DFT results

At the LAK on r2SCAN geometries level, a Ga atom (with a share of the trapped electrons; neighbours O at 1.86, 1.87 and 1.90 Å; nearest metal Ga at 2.37 Å; 4.18 Å from the defect) at interstitial H (charge -1; as a hydroxyl; nearest metals Ga at 2.3 Å, Ga at 2.6 Å, In at 2.9 Å, Ga at 2.9 Å and Zn at 3.0 Å) in InGaZnO4 quenched into the amorphous state at 270 K ps⁻¹ (remark: such values missed their lab check; a learned potential made the glass; metals trap two of the electrons, and in HSE06 such forms are almost never as stable as charge +1; includes a lasting rearrangement of the glass; the sign means little, as η is near 1) shows a nuclear quadrupole coupling constant C_Q of ⁷¹Ga of -17.2 MHz and a η (EFG) of 0.85.